Q: What does PET-OMat-S (machine-learned potential) give for Sn₂CuZr (#129)?
A: The V/N is 20.4 A^3/atom.

Task: estimate the PET-OMat-S (machine-learned potential) result for NbTi₂N₃ (#139).
Answer: V/N 10.2 A^3/atom

Q: What does DFT (LDA) give for RuCo₃Si₈ (#221)?
A: The density of states N(E) averaged over approximately E_F ± 0.4 eV is 0.411 states/eV per atom, the largest normal-mode wavenumber at the simulation cell's Brillouin-zone center is 454.5 cm⁻¹ and the formation energy referenced to the Fm3̄m phases of CoSi₂ and RuSi₂ is 8.474 meV per atom.

Task: estimate the DFT-PBE result for a film, in (110) orientation, of GaP (about 12 Å thick).
Answer: electron affinity (EA) 4.12 eV